Ga dangling bond (backed by two As and one O) with added O near the interface of Al2O3 on cation-terminated In0.5Ga0.5As(001), 0.4 Å inside In0.5Ga0.5As from interface 1, the cation-terminated top In0.5Ga0.5As (001) surface capped by Al2O3 by TASK (remark: one site in one model; one charge is only metastable; a lower structure may be missing; the passivant also bonds to other atoms; includes a wider rearrangement of the stack; the same calculation in HSE06 missed its lab check) → ε(+1/-1) − E_VBM, In0.5Ga0.5As -0.07 eV, ε(0/-1) − E_VBM, In0.5Ga0.5As -0.31 eV